| Crystal | Space group | System | Theory | Remark | Result |
|---|---|---|---|---|---|
| AlAs (aluminum arsenide) | - | O_{As}, defect charge of -1 | r2SCAN meta-GGA | such values missed their lab check | initial-state As 3d core-level binding-energy shift relative to the perfect crystal (single atom 3.4 Å from the defect center, lower value of the 2 inequivalent sites at that distance) -0.51 eV; average initial-state As 3d core-level shift (CLS, binding-energy scale) from pristine bulk for 2 atoms in the shell 3.4 Å from the defect center, higher in value of the shell's 2 environments -0.34 eV; mean initial-state As 3d binding energy shift of 2 atoms at 3.7 Å from the defect centre, relative to the pristine crystal -0.19 eV; mean initial-state As 3d binding energy shift of 2 atoms at 3.9 Å from the defect centre, relative to the pristine crystal -0.15 eV; mean initial-state As 3d binding energy shift of 2 atoms at 4.2 Å from the defect centre, relative to the pristine crystal -0.43 eV; mean initial-state As 3d binding energy shift of 2 atoms at 4.9 Å from the defect centre, relative to the pristine crystal -0.45 eV |
| (010) YF3 surface | - | reaction Y* + 3 F* + 2 H(Me2amd)(g) → Y vacancy + YF(Me2amd)2(g) + 2 HF(g) (Me2amd = N,N'-dimethylacetamidinate) at a top Y atom (originally bonded to 8 F), surface area of 1.66 nm² per cell | rev-vdW-DF2//r²SCAN+rVV10 | r2SCAN+rVV10 missed its lab check on which materials etch | ΔE_rxn per atom removed (overall reaction) 6.07 eV |
| a-GaZnO (Ga:Zn = 2:1) | - | Zn atom (bonded to 4 O at 1.99 to 2.03 Å), pristine, quenched model 2 | LAK on r²SCAN geometries | such values missed their lab check; a learned potential made the glass | ⁶⁷Zn quadrupolar coupling constant C_Q 8.8 MHz |
| P substituting for Co at the Σ5 (310)[001] symmetric tilt grain boundary in fluorite CoSi2 | - | one solute atom per 0.89 nm² | RPBE | not checked against measurements; the host has moments that may be an artifact; the fracture surfaces are metastable | Rice-Wang change in work of separation per solute atom, solute left in its as-cleaved position (negative if embrittling) -1.49 eV |
| reaction between adsorbed cyclo[C(CH(CH3)2)CH(O)CHC(CH2)CHCH] and adsorbed O that yields adsorbed cyclo[C(C(CH3)2)CH(O)CHC(CH2)CHCH] and OH on Ru(0001) | - | - | rev-vdW-DF2 | not checked against measurements | Δ_rE for separately adsorbed species 0.69 eV |
| gas-phase reaction ZnH(OH) → ZnH + OH | - | - | r²SCAN-D4//PBE0-D3(BJ) | not checked against measurements | BDE at 298 K 417.8 kJ/mol |
| normal Al-O bond near the interface of a-Al2O3 on a-InGaZn4O7 | - | 2.9 Å into the amorphous Al2O3 from interface 1, total charge 0, reaction: Al-O + H2O → Al-OH + H-O | RPBE | one path at one site in one model; the bonds that change differ from those named; more than one step, with one saddle converged; not checked against measurements | E_a,fwd 1.12 eV; E_TS − E_FS 0.53 eV |
| porous organosilicate glass (SiCOH) with a CH3:Si ratio of 2:3 (Si27C18O45H54 model) | - | reaction Si-O + NH3 → Si-NH2 + H-O of one molecule with one Si-O bond, for the bond with the lowest-energy transition state found | r²SCAN+rVV10 | barely checked against measurements; the glass is a bond-switching model; probably about 0.2 eV too low, to judge by coupled cluster on molecules | E_TS − E(lowest state of the molecule beside the bond) 1.10 eV |
| Ag (silver) | Fm-3m | unsupported nanowire of diameter 0.98 nm with its axis along [111], made, 31-atom repeat unit, axial transport at 300 K | RPBE on rescaled r²SCAN geometries | not checked against measurements | conductance in the ballistic limit 4.82 G₀; ballistic electrical conductance divided by cross-section area 0.471 ×10¹⁵ S/m²; Sharvin conductance per unit area relative to the bulk value 0.570; (σ/τ)/(σ/τ)_bulk at equal constant τ 0.326 |
| Ru3Y2Ge5 | Ibam | r²SCAN geometry, c < a < b setting | LAK | - | resistivity–mean free path product for transport along a, constant-λ approximation 88.1 ×10⁻¹⁶ Ω m²; ρ₀λ product along b (constant mean free path approximation) 245 ×10⁻¹⁶ Ω m²; ρ₀λ product along c (constant mean free path approximation) 51.4 ×10⁻¹⁶ Ω m²; ρ·λ (constant-MFP model, with ρ taken as 3/Tr σ) 86.1 ×10⁻¹⁶ Ω m² |
| bare m-HfO2(-111) | - | reaction HfCl3* → HfCl2* + Cl* (further dissociation; following HfCl4 → HfCl3* + Cl*; the grafted Hf is bonded to two O of the surface), A = 1.31 nm² per surface cell | transition-state theory on r²SCAN+rVV10 | not checked against measurements | base-10 logarithm of the rate constant (s⁻¹) at 100 °C, with the start of the path as the reference state 4.7; base-10 logarithm of the rate constant (s⁻¹) at 200 °C, with the start of the path as the reference state 6.2; base-10 logarithm of the rate constant (s⁻¹) at 300 °C, with the start of the path as the reference state 7.3; base-10 logarithm of the rate constant (s⁻¹) at 400 °C, with the start of the path as the reference state 8.0 |
| amorphous Al2O3 with 7.2 OH per nm² | - | reaction [C5H7O2]* + Ru(EtCp)2 → EtCp* + [C5H7O2]Ru(EtCp)* (Ru(EtCp)2 = bis(ethylcyclopentadienyl)ruthenium) at a full inhibitor layer of acetylacetone (enol) (bound by Hacac + OH* → C5H7O2* + H2O; 3.6 per nm²), 1.11 nm² cell, gas at 10 Pa | transition-state theory on HSE06-D3(BJ)//r²SCAN+rVV10 | not checked against measurements; a surface atom is drawn up, over an unknown barrier; crowded by its periodic images; from a constrained structure, not a true saddle; one patch of a glass that a learned potential made; the final products' energy is unknown; the slab has a lower form; with estimated vibrations | log10 of the net turnover frequency in s⁻¹ at 150 °C, neglecting competing reactions -46.7; log10 of the net turnover frequency in s⁻¹ at 250 °C, neglecting competing reactions -38.2; log10 of the net turnover frequency in s⁻¹ at 350 °C, neglecting competing reactions -32.5 |